r2SCAN+rVV10 gives SnVS3 in Pnma a local magnetic moment on Sn of -0.05 μ_B and a local magnetic moment on V of 1.35 μ_B.
r2SCAN+U predicts that MnLiNaCl6 in #149 has a local magnetic moment on Mn of 3.18 μ_B and a local magnetic moment on Cl of -0.06 μ_B.
DFT-r2SCAN gives AgPt2La5 in #140 a local magnetic moment on Ag of 0.06 μ_B.
r2SCAN+U predicts that TlBaUBr6 in P-31c has a local magnetic moment on U of 2.79 μ_B.
DFT-r2SCAN predicts that PaVCo2H6 in R-3m has a local magnetic moment on Pa of 0.24 μ_B, a local magnetic moment on V of 0.84 μ_B and a local magnetic moment on Co of 1.19 μ_B.
r2SCAN+rVV10 predicts that V2SeS3 in C2/m has a local magnetic moment on Se of -0.14 μ_B.
r2SCAN+rVV10 gives Na3CmCl6 in #146 a magnetic moment per Cm site of 6.67 μ_B.
DFT-r2SCAN predicts that PtCdSbO6 in #163 has a local magnetic moment on Pt of 0.27 μ_B and a local magnetic moment on O of 0.10 μ_B.
r2SCAN+rVV10 gives Pu2AgRbS4 in #63 a local magnetic moment on Pu of 4.74 μ_B.
DFT-r2SCAN predicts that EuRbPO4 in #62 has a local magnetic moment on Eu of 6.80 μ_B.
r2SCAN+rVV10 gives U2NaCs3Se6 in #12 a local magnetic moment on U of 2.05 μ_B.
r2SCAN+U predicts that UCaNa2Cl8 in #10 has a local magnetic moment on U of 1.88 μ_B.